Computed values

When LaPtSi (space group P-6m2, #187) is calculated with r2SCAN, the bulk resistivity times mean free path along the axis where the product is largest is 40.0 ×10⁻¹⁶ Ω m². When Ce5CmN6 (space group C2/m, #12) is calculated with r2SCAN, the bulk resistivity times mean free path along the axis where the product is largest is 20.0 ×10⁻¹⁶ Ω m² and the current spin polarization is 55 %. When La4SiSbSe2 (space group P2/m, #10) is calculated with r²SCAN+rVV10, the bulk resistivity times mean free path along the axis where the product is largest is 32.7 ×10⁻¹⁶ Ω m². We ran r2SCAN on La2Ag3ZnIn4 (space group P-4m2, #115) and found that its bulk resistivity times mean free path along the axis where the product is largest is 20.2 ×10⁻¹⁶ Ω m². When Gd2PtAl6Si4 (space group R-3m) is calculated with r2SCAN, the bulk resistivity times mean free path along the axis where the product is largest is 91.2 ×10⁻¹⁶ Ω m² and the current spin polarization is 8 %. We ran r2SCAN on LaHfNi4Al2 (space group P-6m2, #187) and found that its bulk resistivity times mean free path along the axis where the product is largest is 37.9 ×10⁻¹⁶ Ω m². We ran r2SCAN on elemental tantalum (Ta) (space group P63/mmc, #194) and found that its bulk resistivity times mean free path along the axis where the product is largest is 34.7 ×10⁻¹⁶ Ω m². When Ca5In2 (space group Ibam, #72) is calculated with r2SCAN, the bulk resistivity times mean free path along the axis where the product is largest is 213 ×10⁻¹⁶ Ω m². When Ti2Ni2Pt (space group P4/mbm, #127) is calculated with r2SCAN, the bulk resistivity times mean free path along the axis where the product is largest is 26.6 ×10⁻¹⁶ Ω m². When MgAg6Zn12 (space group R-3m, #166) is calculated with r2SCAN, the bulk resistivity times mean free path along the axis where the product is largest is 17.2 ×10⁻¹⁶ Ω m². When VW2Ir3 (space group Pmmm) is calculated with r2SCAN, the bulk resistivity times mean free path along the axis where the product is largest is 9.22 ×10⁻¹⁶ Ω m². We ran r2SCAN on CaLa6Zn2 (space group C2/m, #12) and found that its bulk resistivity times mean free path along the axis where the product is largest is 31.7 ×10⁻¹⁶ Ω m² and its current spin polarization is 6 %.